Simulation summary

Crystal & Space group & Method & Orbital magnetic moment of cobalt with spins along the a axis [μ_B] & Orbital magnetic moment of nickel with spins along the a axis [μ_B] \\
\hline
L12 CoNi$_{3}$ & Pm$\bar{3}$m, no. 221 & r²SCAN+SOC & 0.095 & 0.048 \\